RuIrO$_{4}$ (P$\bar{4}$2$_{1}$m), aluminum-for-ruthenium substitution, 1/4 substitution
functional: GGA-PBEsol
ΔE$_{sub}$: -4.51 eV

Mo$_{2}$SSe$_{3}$ (P3m1), bismuth-for-molybdenum substitution (next to 6 Se), 1/8 substitution
functional: PBE+D3(BJ)
ΔE$_{sub}$: 5.48 eV

GaAl$_{2}$N$_{3}$ (Cm), lead-for-aluminum substitution (site 4 of 4), 1/12 substitution
functional: GGA-PBEsol
ΔE$_{sub}$: 6.39 eV

calcite-type GaBO3 (R-3c), Sn substituting for Ga, 1 in 8
functional: LDA
remark: doubtful: it includes the strain energy of another functional's geometry
ΔE$_{sub}$: 2.98 eV

alpha-calcium fluoride, sulfur-for-fluorine substitution, 1/16 substitution
functional: r²SCAN
remark: doubtful: the cells may differ in a second way, such as a distortion that only some of them made, so their differences needn't come from the stated change
ΔE$_{sub}$: 7.48 eV

η-Zr$_{4}$Ru$_{2}$N, tungsten-for-zirconium substitution (6-fold site), 1/16 substitution
functional: r²SCAN
remark: doubtful
ΔE$_{sub}$: 0.82 eV

sodium orthovanadate (I$\bar{4}$2m), titanium-for-vanadium substitution, 1/4 substitution
functional: GGA-PBE
ΔE$_{sub}$: 1.56 eV

Sb2S3 (C2/m), Bi substituting for S (3-fold site), 1 in 18
functional: r2SCAN+rVV10
remark: doubtful: it includes the strain energy of another functional's geometry
ΔE$_{sub}$: 1.57 eV

Ta$_{2}$NbC$_{2}$Si (I4mm), hafnium-for-niobium substitution, 1/5 substitution
functional: PET-MAD-S 1.6 (machine-learned potential)
ΔE$_{sub}$: -0.29 eV

SnTi$_{2}$O$_{6}$ (C2), antimony-for-titanium substitution, 1/8 substitution
functional: r²SCAN
remark: doubtful: it includes the strain energy of another functional's geometry
ΔE$_{sub}$: 6.92 eV

Hf2TiCN2 (P3m1), S substituting for C, 1 in 4
functional: GGA-PBEsol
ΔE$_{sub}$: 0.16 eV

TaNb$_{4}$N$_{5}$ (P$\bar{6}$m2), tungsten-for-tantalum substitution, 1/4 substitution
functional: r²SCAN
ΔE$_{sub}$: 1.62 eV